| formula | symmetry | theory | unscreened Drude ħω_p [eV] | smallest principal Drude plasma energy ħω_p [eV] | energy of the lowest plasmon mode [eV] | localized surface plasmon resonance quality factor −ε1/ε2 at 633 nm | solar absorptance of an opaque sample [%] | visible light transmittance of a 10 nm film [%] |
|---|---|---|---|---|---|---|---|---|
| Au3Ga4RhY2 | #115 | r²SCAN | 4.53 | 4.38 | 13.92 | 0.18 | 40 | 29 |